Computed values

[r2SCAN+rVV10] two MoSSe layers stacked halfway between AbA BcB and AbA CaC, the top one S-Mo-Se and the bottom one Se-Mo-S from below, compressed along the stacking direction at 8 GPa, stacking written bottom first, anions in caps (remark: not checked against measurements): H − H(AbA BcB) = 57.64 meV per unit cell, interlayer spacing d (between the facing atomic planes) = 2.645 Å